Ti<sub>2</sub>Pt<sub>2</sub>InBi (I-42d, no. 122) (at 600 K) was studied in r²SCAN, where its frequency below which heat is carried in 100 nm grains (50%) equals 51 cm-1 and its frequency below which heat is carried in 100 nm grains (90%) equals 104 cm-1. Ca4O(PO4)2 (P21) was studied in r²SCAN (remark: signs depend on the cell's orientation), where its piezoelectric stress coefficient (e34) equals -0.06 C/m² and its piezoelectric stress coefficient (e36) equals 0.05 C/m². Within r2SCAN+rVV10, cobaltous sulfide (C2/m, no. 12) is found to have a mean phonon frequency (Co) of 201 cm-1 and a mean phonon frequency (S) of 270 cm-1. Within r2SCAN+rVV10 and r2SCAN, half-Heusler LiMgBi (F-43m, no. 216) is found to have an electron Frohlich coupling of 0.182, an electron polaron binding of 5.7 meV, an electron polaron mass of 0.074 m_e, a hole Frohlich coupling of 0.457, a hole polaron binding of 14 meV and a hole polaron mass of 0.47 m_e. Electrons in the conduction band of SrTiSi<sub>2</sub>O<sub>7</sub> (Cmcm, no. 63) was studied in r2SCAN with spin–orbit coupling, where its highest power factor over relaxation time (300 K) equals 14 ×10¹⁰ W/(m K² s), its highest power factor over relaxation time (600 K) equals 17 ×10¹⁰ W/(m K² s) and its highest power factor over relaxation time (900 K) equals 15 ×10¹⁰ W/(m K² s). Within HSE, the O 1s core level of bismuth tungsten oxide (Aea2, no. 41) is found to have a binding energy from the valence band top of 526.91 eV. Hole carriers in ordered Ba<sub>0.5</sub>Sr<sub>0.5</sub>ZnF<sub>4</sub> (I-4, no. 82) was studied in r2SCAN with spin–orbit coupling (remark: The holes are so heavy that they may hop rather than move in bands, which the calculation assumes), where its Seebeck coefficient at 300 K (doping 1e+18 per cm³) equals 670 μV/K, its Seebeck coefficient at 300 K (doping 1e+19 per cm³) equals 472 μV/K, its Seebeck coefficient at 300 K (doping 1e+20 per cm³) equals 278 μV/K and its Seebeck coefficient at 300 K (doping 1e+21 per cm³) equals 107 μV/K. Within HSE06 with spin–orbit coupling, electrons in the conduction band of K<sub>2</sub>Sn<sub>2</sub>O<sub>3</sub> (I2<sub>1</sub>3, no. 199) is found to have a highest power factor over relaxation time (300 K) of 12 ×10¹⁰ W/(m K² s), a highest power factor over relaxation time (600 K) of 36 ×10¹⁰ W/(m K² s) and a highest power factor over relaxation time (900 K) of 59 ×10¹⁰ W/(m K² s). Within r²SCAN, RuGa<sub>3</sub> (P4<sub>2</sub>/mnm, no. 136) is found to have an electron Frohlich coupling of 0.514, an electron polaron binding of 14 meV, an electron polaron mass of 0.78 m_e, a hole Frohlich coupling of 0.340, a hole polaron binding of 9.5 meV and a hole polaron mass of 0.31 m_e. Within r²SCAN, L10 MnGa (P4/mmm) (at 300 K) (remark: metallic, and in good metals electrons carry most of the heat; the lattice part leaves out scattering by electrons, so may be too high) is found to have an electronic thermal conductivity by Wiedemann Franz at 300 K (PBEsol) of 37 W/(m K), a lattice thermal conductivity (a) of 16 W/(m K), a lattice thermal conductivity (b) of 16 W/(m K) and a lattice thermal conductivity (c) of 14 W/(m K). Within r2SCAN+rVV10 and r2SCAN, bismuth sulphide (R-3m, no. 166) is found to have an electron Frohlich coupling of 0.755, an electron polaron binding of 21 meV, an electron polaron mass of 0.28 m_e, a hole Frohlich coupling of 1.17, a hole polaron binding of 34 meV and a hole polaron mass of 0.84 m_e. Within r2SCAN+U, BaNi<sub>2</sub>(AsO<sub>4</sub>)<sub>2</sub> (R-3, no. 148) (at 300 K) is found to have a lattice thermal conductivity (a) of 4.6 W/(m K), a lattice thermal conductivity (b) of 4.6 W/(m K) and a lattice thermal conductivity (c) of 1.8 W/(m K). tetragonal Ba<sub>2</sub>YCu<sub>3</sub>O<sub>6</sub> was studied in r²SCAN, where its highest mode slope equals 7.1 cm-1/GPa, its highest mode Gruneisen parameter equals 1.07, its least Gruneisen parameter of modes from 50 cm-1 equals 0.67 and its bulk modulus equals 96 GPa. In the lab, it shows a bulk modulus of 125 GPa (tetragonal, high-pressure X-ray diffraction). Within r2SCAN+U, AgNiFeF<sub>6</sub> (P-31c, no. 163) is found to have a vibrational free energy (50 K) of 48 meV/atom, a vibrational free energy (100 K) of 45 meV/atom, a vibrational free energy (200 K) of 31 meV/atom, a vibrational free energy (298 K) of 7 meV/atom, a vibrational free energy (600 K) of -103 meV/atom and a vibrational free energy (1000 K) of -308 meV/atom. Within r2SCAN+U, NiIr2F9 (P321) is found to have a mean on site force constant (Ni) of 137 N/m, a mean on site force constant (Ir) of 696 N/m and a mean on site force constant (F) of 154 N/m. YCu<sub>3</sub>S<sub>3</sub> (P-31m, no. 162) was studied in r²SCAN, where its vibrational free energy (50 K) equals 32 meV/atom, its vibrational free energy (100 K) equals 28 meV/atom, its vibrational free energy (200 K) equals 9 meV/atom, its vibrational free energy (298 K) equals -21 meV/atom, its vibrational free energy (600 K) equals -156 meV/atom and its vibrational free energy (1000 K) equals -394 meV/atom. Within r2SCAN with spin–orbit coupling, hole carriers in Mg<sub>2</sub>Al<sub>2</sub>Se<sub>5</sub> (P-3m1, no. 164) is found to have a highest power factor over relaxation time (300 K) of 5.8 ×10¹⁰ W/(m K² s), a highest power factor over relaxation time (600 K) of 17 ×10¹⁰ W/(m K² s) and a highest power factor over relaxation time (900 K) of 30 ×10¹⁰ W/(m K² s). Within HSE, Ag<sub>5</sub>O<sub>2</sub>(PO<sub>4</sub>)<sub>2</sub> (P-1, no. 2) is found to have an electronic permittivity of 6.44, a refractive index of 2.54, a birefringence of 1.161, a reflectance below the gap of 0.189 and an electronic polarisability of 35.3 Å³ per formula unit. RuAsO<sub>4</sub> (I4<sub>1</sub>md, no. 109) was studied in PBEsol+U, where its highest polar longitudinal frequency equals 813 cm-1. ZnSc<sub>2</sub>O<sub>4</sub> (Fd-3m, no. 227) was studied in r²SCAN, where its mean phonon frequency (Zn) equals 167 cm-1, its mean phonon frequency (Sc) equals 295 cm-1 and its mean phonon frequency (O) equals 433 cm-1. MgVF4 (Cmmm) (at 600 K) was studied in r2SCAN+U, where its median free path (heat carriers) equals 7.0 nm, its median speed (heat carriers) equals 3.3 km/s and its median lifetime (heat carriers) equals 2.1 ps. Electrons in the conduction band of LuAgSi (P-62m, no. 189) was studied in HSE06 with spin–orbit coupling, where its Seebeck coefficient at 300 K (doping 1e+18 per cm³) equals -17 μV/K, its Seebeck coefficient at 300 K (doping 1e+19 per cm³) equals -17 μV/K, its Seebeck coefficient at 300 K (doping 1e+20 per cm³) equals -18 μV/K and its Seebeck coefficient at 300 K (doping 1e+21 per cm³) equals -8 μV/K. Within r2SCAN with spin–orbit coupling, hole carriers in BiGaO<sub>3</sub> (R3c, no. 161) is found to have a Seebeck coefficient at 300 K (doping 1e+18 per cm³) of 752 μV/K, a Seebeck coefficient at 300 K (doping 1e+19 per cm³) of 554 μV/K, a Seebeck coefficient at 300 K (doping 1e+20 per cm³) of 358 μV/K and a Seebeck coefficient at 300 K (doping 1e+21 per cm³) of 174 μV/K. Within r²SCAN, Cu<sub>2</sub>SiS<sub>3</sub> (Fdd2, no. 43) (remark: without LO-TO splitting) is found to have a highest zone-center phonon of 571 cm-1.